Crystal; Symmetry; Theory; Near-Fermi-level density of states (DOS, window half-width ≈ 0.2 eV) [states/eV per atom]
Nb2Ti; Cmmm; LDA (VWN); 1.650
Al7Ti; Fm-3m; r²SCAN; 0.605